Simulation summary

Calculations on orthorhombic PtZr3C [No. 62] with r²SCAN+rVV10 yield a net magnetic moment μ of 0.0 μ_B/atom.

Calculations on orthorhombic TiZr2N3 [No. 71] with r²SCAN+rVV10 yield a net magnetic moment μ of 0.0 μ_B/atom.

Calculations on tetragonal AlCuSiTe4 [No. 82] with HSE06+D3 yield a net magnetic moment μ of 0.0 μ_B/atom.

With PBEsol, we obtain for UN [Fm-3m] a net magnetic moment μ of 0.6 μ_B/atom.

Calculations on monoclinic NbU3C4 [No. 13] with r²SCAN+rVV10 yield a net magnetic moment μ of 0.0 μ_B/atom.

Calculations on cubic perovskite thallium magnesium trifluoride with r²SCAN yield a net magnetic moment μ of 0.0 μ_B/atom.

With r²SCAN+rVV10, we obtain for orthorhombic FeBiRa2S5 [No. 62] a net magnetic moment μ of 0.0 μ_B/atom.

With r²SCAN, we obtain for orthorhombic Cu2GeSeS2 [No. 36] a net magnetic moment μ of 0.0 μ_B/atom.

With optB86b-vdW, we obtain for orthorhombic Ga8AsP7Se32 [No. 23] a net magnetic moment μ of 0.0 μ_B/atom.

Calculations on Zn16Al16O15N16Se [Cm] with r²SCANh yield a net magnetic moment μ of 0.0 μ_B/atom.

Experimentally, BiCrO3 (C2/c) has a saturation moment per atom of 0.01 μB (in a saturating field, approximate weak net moment of antiferromagnet, below 120 K). Calculations on orthorhombic BiCrO3 (bismuth chromite) [No. 62] with HSE06 yield a net magnetic moment μ of 0.0 μ_B/atom.

With r²SCAN, we obtain for rhombohedral Ag5Pd3 [No. 166] a net magnetic moment μ of 0.0 μ_B/atom.

With r²SCAN+rVV10, we obtain for Nb9VO25 [I-4] a net magnetic moment μ of 0.0 μ_B/atom.

With r²SCAN, we obtain for trigonal Pb3MgLi5 [No. 156] a net magnetic moment μ of 0.0 μ_B/atom.

Calculations on monoclinic Tc3NaSb2 [No. 12] with r²SCAN yield a net magnetic moment μ of 0.0 μ_B/atom.

With r²SCAN, we obtain for cubic Ir2La [No. 227] a net magnetic moment μ of 0.0 μ_B/atom.

With r²SCAN, we obtain for trigonal Zn5Te4Se [No. 156] a net magnetic moment μ of 0.0 μ_B/atom.

Calculations on orthorhombic Ti2ZrN [No. 65] with r²SCAN yield a net magnetic moment μ of 0.0 μ_B/atom.

With r²SCANh, we obtain for rhombohedral MgSnS3O12 [No. 161] a net magnetic moment μ of 0.0 μ_B/atom.

With r²SCAN, we obtain for orthorhombic Nb3Ta2 [No. 69] a net magnetic moment μ of 0.0 μ_B/atom.

With r²SCAN+rVV10, we obtain for NiYbSb half-Heusler (remark: the magnetic order is undecided) a net magnetic moment μ of 0.0 μ_B/atom.

With r²SCAN, we obtain for LaNi2Ge2 [I4/mmm] a net magnetic moment μ of 0.0 μ_B/atom.

Calculations on tetragonal ZrF4 (zirconium(IV) fluoride) [No. 139] with r²SCAN+rVV10 yield a net magnetic moment μ of 0.0 μ_B/atom.

Calculations on orthorhombic Sn2Mn3 [No. 62] with r²SCAN (remark: the magnetic order is undecided) yield a net magnetic moment μ of 2.1 μ_B/atom.